{"formula": "amorphous In-Ga-Zn oxide (In:Ga:Zn = 4:1:1)", "case": "In atom (with a share of the trapped electrons; neighbours O at 2.18, 2.19, 2.23 and 2.56 Å; nearest metal In at 2.95 Å; 1.73 Å from the defect) at an O vacancy holding one H (charge -1; as H on metal; the missing O was bonded to 2 In and 1 Ga; nearest metals In at 1.7 Å, In at 1.8 Å, In at 2.1 Å, In at 3.0 Å and In at 3.6 Å)", "xc": "DFT (r2SCAN)", "remark": "such values missed their lab check, which had only other elements; a learned potential made the glass; it may ionize in a larger cell; metals trap two of the electrons, and in HSE06 such forms are almost never as stable as charge +1", "¹¹⁵In nuclear quadrupole coupling constant (C_Q) [MHz]": 186, "ηQ": 0.60}
{"formula": "gaseous butylphosphonic acid (BuPO3H2)", "case": "C atom (bonded to 2 H and 2 C; C-C 1.52 to 1.53 Å), isolated gas-phase molecule", "xc": "HSE06 ΔSCF on r²SCAN+rVV10 geometries", "C 1s binding energy (referenced to the vacuum level, calibrated to one measured line) [eV]": 290.82, "C 1s XPS peak shift in binding energy, referenced to C with 4 bonded H neighbours in CH4 vapour [eV]": -0.02}
{"formula": "ML MoS2", "case": "one impact of a neutral 25 eV H atom, normal incidence, impact parameters 1.44 and 1.89 Å to two top-layer S atoms, slab at 0 K, depth measured from the topmost host atom, positive inward", "xc": "r²SCAN molecular dynamics", "remark": "one trajectory, not a mean", "ΔE_pot at 0.1 fs [eV]": -0.05, "ΔE_pot at 1 fs [eV]": -0.08, "ΔE_pot at 1.9 fs [eV]": -0.15, "ΔE_pot at 2.9 fs [eV]": -0.22, "ΔE_pot at 3.8 fs [eV]": 0.28, "ΔE_pot at 4.7 fs [eV]": 0.52}
{"formula": "a-In–Ga–Zn–O with cation ratio In:Ga:Zn = 5:1:3", "case": "H atom (of a hydroxyl; nearest O at 1.000 and 1.71 Å; its O has In at 2.14 Å (which has 5 O), In at 2.20 Å (6 O), In at 2.60 Å (5 O)) at an O vacancy holding two H (charge +2; as one H on metal and a hydroxyl; the missing O was bonded to 3 In and 1 Zn; nearest metals In at 2.1 Å, In at 2.1 Å, In at 2.6 Å, Zn at 2.7 Å and In at 3.6 Å)", "xc": "HSE06 on r²SCAN geometries", "remark": "such values missed their lab check, which had only other elements; a learned potential made the glass; includes a lasting rearrangement of the glass", "quadrupolar coupling C_Q(²H) [MHz]": 0.196, "ηQ": 0.01}
{"formula": "reaction AlH(hfac)* → Al(hfac)* + H* on Rh(111)", "case": "hfac: hexafluoroacetylacetonate", "xc": "optB88-vdW//rev-vdW-DF2", "remark": "this method puts whole depositions too far uphill", "reaction energy at infinite separation of the adsorbed species [eV]": 0.02}
{"formula": "rutile germanium oxide", "case": "hydrogen at an interstitial site (H_{i}), lowest formation energy configuration for each q", "xc": "DD-r²SCAN", "remark": "not checked against measurements", "relaxation volume at charge +1, Fermi level at the top of the valence band [Å3]": 2.9, "trace of the relaxation volume tensor for q = +1, EF at the CBM [Å3]": 11.2, "gradient of formation energy against tensile biaxial strain, (001) plane, charge +1, p-type limit (EF at VBM) [meV/%]": -74, "strain derivative of the defect formation energy for uniaxial stress along [100] (tensile strain positive), charge state +1, EF at the VBM, minimum over defect orientations [meV/%]": -61, "maximum strain derivative of the defect formation energy over orientations, uniaxial tension along [100], charge state +1, Fermi level at the VBM [meV/%]": 22}
{"formula": "OH-terminated amorphous HfO2 (6.7 OH nm⁻²)", "case": "reaction O-H* + HfCl4 → O-HfCl3* + HCl at a full inhibitor layer of HCOOH (bound by HCOOH + OH* → CHO2* + H2O; 6.7 per nm²), less one molecule per cell,, 1.19 nm² surface unit cell", "xc": "r²SCAN+rVV10", "remark": "not checked against measurements; from a constrained structure, not a true saddle; one patch of a glass that a learned potential made", "ETS relative to the separated reactants [eV]": 0.91, "ΔE‡ (from the adsorbed state) [eV]": 2.24, "ΔETS, inhibited minus uninhibited surface, each at its best site [eV]": 2.55}
{"formula": "amorphous In2O3", "case": "O atom (bonded to 4 In at 2.07 to 2.28 Å), defect-free, melt-quenched sample 4", "xc": "DFT (r2SCAN)", "remark": "such values missed their lab check; a learned potential made the glass", "¹⁷O quadrupolar coupling constant C_Q [MHz]": 3.41, "ηQ": 0.42}
{"formula": "an isolated pair of neutral Rb and Re atoms", "case": "lowest electronic state found, head-on collision, by centre-of-mass energy", "xc": "scalar-relativistic CCSD(T)", "remark": "not checked against measurements; lacks spin-orbit coupling, which matters here; less sure, as one determinant describes the pair poorly", "distance of closest approach at 1 eV [Å]": 2.518, "distance of closest approach at 3 eV [Å]": 2.132}
{"formula": "reaction Al(C2H5)2(EtCp)* → Al(C2H5)(EtCp)* + C2H5* on Al/Co-terminated CoAl(110)", "xc": "harmonic transition-state theory on r²SCAN+rVV10//rev-vdW-DF2", "remark": "the same calculation in rev-vdW-DF2 missed its lab check on barriers; the slab's lower magnetic state isn't used", "200 °C forward rate constant, log10(k/s⁻¹)": 12.4, "300 °C forward rate constant, log10(k/s⁻¹)": 12.4, "400 °C forward rate constant, log10(k/s⁻¹)": 12.4, "log10 of the fraction of gas-phase collisions with the surface that lead to reaction at 300 °C": 0.0}
{"formula": "isolated neutral H–In atom pair", "case": "lowest-energy state found, ratio of the interatomic potential to the unscreened nuclear repulsion", "xc": "scalar-relativistic r²SCAN", "remark": "not checked against measurements", "screening function φ(0.25 Å)": 0.229, "screening function φ(0.3 Å)": 0.187, "screening function φ(0.35 Å)": 0.152, "screening function φ(0.4 Å)": 0.122, "screening function φ(0.45 Å)": 0.0989, "screening function φ(0.5 Å)": 0.0805}
{"formula": "otherwise H-covered Ge(001)-2×1, with its top layer of Si", "case": "band of the Si-H stretch of SiH bonded to Cl and two Ge (one mode per cell) at the reacting site before the step Cl* + H* → HCl(g) (with both atoms from the first of two neighbouring top atoms that aren't dimerised (SiH-Cl and SiH-H); each site atom also has an outer H), 2.6 nm² cell", "xc": "DFT (PBEsol)", "average length of the stretching bonds [Å]": 1.512}
{"formula": "N_O in amorphous In-Ga-Zn-O (In:Ga:Zn = 2:1:1)", "case": "O position with first-shell Ga at 1.83, 1.88 Å and In at 2.12 Å in the undefected host, EF at the CB minimum, (1/2)N2 and (1/2)O2 as energy references", "xc": "HISS", "remark": "a learned potential made the glass; not checked against measurements, and a related check on crystals missed; one site in one model", "E^f (q = +1) [eV]": 5.94, "E^f (q = -1) [eV]": 3.80}
{"formula": "amorphous InGaZnO4 with a low mass density of 5.53 g cm⁻³", "case": "Ga atom (bonded to 4 O at 1.82 to 1.88 Å), defect-free, melt-quenched sample 3", "xc": "HSE06 on r²SCAN geometries", "remark": "such values missed their lab check; a learned potential made the glass", "⁷¹Ga quadrupolar coupling constant C_Q [MHz]": -11.6}
{"formula": "a-SiO2 with a low mass density", "case": "reaction Si-O + HF → Si-F + H-O of one molecule with one Si-O bond, single site picked for low TS energy, d(Si–O) = 1.62 Å, attacked Si coordination 4 O, leaving O coordination 2 Si, ∠Si–O–Si = 129°, results for the product", "xc": "r²SCAN+rVV10", "remark": "the glass is a bond-switching model; the attacked bond doesn't fully break", "Si(attacked)–O(leaving) distance [Å]": 1.91, "internuclear distance r between the attacked silicon and the fluorine of the attacking molecule [Å]": 1.64, "distance of the transferred hydrogen atom from the molecule's fluorine atom [Å]": 1.98, "internuclear distance r from the migrating H to the leaving-group O [Å]": 0.98}
{"formula": "native copper oxide modeled as Cu2O(100) with 5.6 bridging OH nm⁻²", "case": "HfCl4 adsorbed on a full inhibitor layer of butanethiol (bound by BuSH + OH* → C4H9S* + H2O; 5.6 per nm²), less one molecule per cell,, 1.43 nm² surface unit cell", "xc": "transition-state theory on HSE06-D3(BJ)//r²SCAN+rVV10", "remark": "not checked against measurements; with estimated vibrations", "log10(k_des/s⁻¹) for molecular desorption at 150 °C": 12.0, "log10(k_des/s⁻¹) for molecular desorption at 250 °C": 12.9}
{"formula": "clean AlN(10-10)", "case": "band of the N-N stretch of NH bonded to Al and N (mixed with the skeletal bend at Al bonded to four N; one mode per cell) at the reacting site after the step N2H4(g) → N2H3* + H* (at two bonded surface atoms (bare Al and bare N)), 1.2 nm² supercell", "xc": "r²SCAN+rVV10", "remark": "not checked against measurements; the product may have lower forms", "IIR per cell (E ⊥ surface) [km/mol]": 17}
{"formula": "dissociation of CH2CH* into CH2* and CH* on Mo/N-terminated β-Mo2N(001)", "xc": "RPBE//rev-vdW-DF2", "intrinsic activation energy of the surface step, from the adsorbed reactant [eV]": 0.63}
{"formula": "wurtzite GaN with La on 33.3% of the cation sites", "case": "(0001) film at -2% biaxial strain, one quasi-random Ga32La16N48 cell", "xc": "r²SCAN+rVV10", "remark": "this method missed its lab check", "high-frequency relative permittivity ε∞ perpendicular to c": 6.86, "ε∞ (E ∥ c)": 6.99}
{"formula": "amorphous AlOF", "case": "reaction Al* + 3 F* + 2 PMe3(g) → Al vacancy + AlF3(PMe3)2(g) at a top Al atom (originally bonded to 4 F and 2 O), rebuilt surface, 1.39 nm² simulation cell", "xc": "ωB97M-V//r²SCAN+rVV10", "remark": "not checked against measurements; one site of one small amorphous model", "overall reaction energy per atom removed [eV]": 3.28}
{"formula": "V_N near the SiO2/GaN(1-100) interface", "case": "0.5 Å into the GaN from interface 1, total charge +1, reaction: the N vacancy + H2 → 2 H on its cations", "xc": "HSE06 + transition-state theory with a kT/h prefactor", "remark": "one path at one site in one model; may include a change elsewhere in the stack; not checked against measurements", "log10(k_reverse [s⁻¹]) at 125 °C, incl. ZPE": -7.2, "log10(k_reverse [s⁻¹]) at 400 °C, incl. ZPE": 1.3}
{"formula": "gas-phase dissociative ionization e⁻ + InMe(NMe2)2 → InMe(NMe2)⁺ + NMe2 + 2 e⁻", "xc": "ωB97M-V//ωB97X-D3(BJ)", "remark": "not checked against measurements", "minimum energy thermochemically required for the reaction at 0 K [eV]": 8.60}
{"formula": "interstitial H at the Σ11 (113)[1-10] symmetric tilt grain boundary in L12 Al3Sc", "case": "one solute atom per 1.11 nm²", "xc": "RPBE", "remark": "not checked against measurements", "ΔW_sep per solute atom (Rice-Wang), as-cleaved solute site, negative for embrittlement [eV]": -0.30}
{"formula": "gas-phase reaction HfI(NMe2)3 → Hf(NMe2)3 + I", "xc": "PBE0-D3(BJ)", "Hf-L bond length in the reactant (L = leaving ligand, bound through I) [Å]": 2.771, "Σ(Wiberg-Mayer bond orders) to the leaving ligand": 0.85, "relaxed bond stiffness (inverse compliance) of the bond being cleaved [N/m]": 132, "Bader charge of the leaving ligand in the reactant [e]": -0.67, "vertical electronic dissociation energy (unrelaxed fragments) [kJ/mol]": 444}